{"formula": "Sc2GeSe2", "sg": "P4/nmm, no. 129", "xc": "r2SCAN meta-GGA", "computed energy gap [eV]": 0.00}
{"formula": "KLaSn3Te5", "sg": "R3m, no. 160", "xc": "HSE06+D3", "computed energy gap [eV]": 0.62}